DFT results

| Formula | Case | Method | Remark | Result |
|---|---|---|---|---|
| t-ZrO2 (112) slab in vacuum (P42/nmc, 8 cation layers) | indexed on a 3.6 × 3.6 × 5.2 Å cell, with 3 NH3 taken up on each face per 37 Å² cell | one-shot HSE06 on r²SCAN+rVV10 orbitals and geometries | not checked against measurements; it may have no barrier to the lower form; some molecules are loosely bound and turn easily; sensitive to the arrangement of H; only metastable; the k-mesh can miss a band edge | mean electron affinity χ of the two faces, referenced to the bulk conduction band minimum 0.43 eV |
| unsupported (001) nanosheet comprising 8 cationic layers of orthorhombic Pca21-HfO2 | polar axis c, with 2 H2O taken up on each face per 26 Å² cell, faces named by its polarization as cut | r²SCAN+rVV10 | not checked against measurements; the lowest empty level may be a vacuum state; the film left that phase as it relaxed, and what it became depends on the search; sensitive to the arrangement of H; the k-mesh can miss a band edge | electron affinity of the positive polar surface 0.60 eV; electron affinity (negative polarization face) 1.05 eV; theoretical E_gap (counting any surface states) 4.30 eV |